Computed values

## NaCaNd3GeS4 in Cm
DFT-HSE06 results
remark: 4f levels left out
calculated energy gap: 0.55 eV